Calculated properties

At the DFT (r2SCAN) level, TiFePdGa (space group F-43m, No. 216) shows a colour parameter L* of 77, a color coordinate a* of -2, a color parameter b* of -2 and a chroma (C*<sub>ab</sub>) of 3.